potassium triselenide (#18) / DFT-r2SCAN / calculated band gap Eg 1.19 eV
HfRu2Si (#225) / DFT-r2SCAN / average volume per atom 14.5 Å³ per atom